Simulation summary

| compound | symmetry | theory | result | measured |
|---|---|---|---|---|
| As3BrZn2 | C2/c | a calculation of effective masses (r2SCAN on HSE06's structure, without spin-orbit coupling) | avg. mh* 0.72 m_e; electron density-of-states effective mass 0.50 m_e; minimum directional electron effective mass 0.23 m_e; largest principal value of the conduction-band effective mass tensor 0.48 m_e; interband spacing to the next-higher band at the electron band edge 1.01 eV; m*_DOS,h 1.13 m_e | - |
| Cr3S2ScSe4 | P-1 | r2SCAN, averaged at 300 K | avg. mh* 0.57 m_e | - |
| BiOS2Sb | P21/m | r2SCAN+rVV10, averaged at 300 K | avg. mh* 0.22 m_e | - |
| SnGeO3 | P-31m | r2SCAN, averaged at 300 K | avg. mh* 1.36 m_e | - |
| MoSe4W | P-6m2 | r2SCAN+D4, averaged at 300 K | avg. mh* 0.99 m_e | - |
| Ge2I4Te3 | C2/m | r2SCAN+D4, averaged at 300 K | avg. mh* 1.01 m_e | - |
| CdGeN2 | I-42d | a calculation of effective masses (r2SCAN on HSE06's structure, without spin-orbit coupling) | avg. mh* 1.27 m_e; electron density-of-states effective mass 0.15 m_e; minimum directional electron effective mass 0.14 m_e; largest principal value of the conduction-band effective mass tensor 0.16 m_e; interband spacing to the next-higher band at the electron band edge 2.46 eV; r2SCAN DOS effective mass of holes 2.60 m_e | - |
| beta-N4Si3 | P63/m | a calculation of effective masses (r2SCAN on HSE06's structure, without spin-orbit coupling) | avg. mh* 1.09 m_e; electron density-of-states effective mass 0.76 m_e; minimum directional electron effective mass 0.22 m_e; largest principal value of the conduction-band effective mass tensor 1.47 m_e; interband spacing to the next-higher band at the electron band edge 0.26 eV; m*_DOS,h 1.75 m_e | N4Si3 (amorphous): electron mass = 0.5 m_e (film, approximate value) |
| CaO3TeY2 | P42/mnm | r2SCAN, averaged at 300 K | avg. mh* 0.47 m_e | - |
| AcGaO3 | R-3c | a calculation of effective masses (r2SCAN on HSE06's structure, without spin-orbit coupling) | avg. mh* 1.31 m_e; electron density-of-states effective mass 0.33 m_e; minimum directional electron effective mass 0.31 m_e; largest principal value of the conduction-band effective mass tensor 0.35 m_e; interband spacing to the next-higher band at the electron band edge 1.17 eV; m*_DOS,h 6.76 m_e | - |
| AsLiTe2 | Cc | r2SCAN, averaged at 300 K | avg. mh* 0.73 m_e | - |
| GeLi2PbS4 | I-42m | r2SCAN+rVV10, averaged at 300 K | avg. mh* 0.62 m_e | - |
| Ag3KS2 | P-3m1 | r2SCAN+rVV10, averaged at 300 K | avg. mh* 0.66 m_e | - |
| Ac2CCl2 | R-3m | r2SCAN+rVV10, averaged at 300 K | avg. mh* 2.11 m_e | - |
| Cl2In2S4Zr | C2/m | r2SCAN+rVV10, averaged at 300 K | avg. mh* 0.98 m_e | - |
| TaNbO4Cl2 | P21/m | r2SCAN+rVV10, averaged at 300 K | avg. mh* 2.54 m_e | - |